{"formula": "monoclinic Cr₇Ga₃", "sg": "C2/m", "xc": "DFT-PBEsol", "remark": "doubtful", "lowest optical phonon frequency at Γ (imaginary shown as negative) [cm^-1]": 100.1}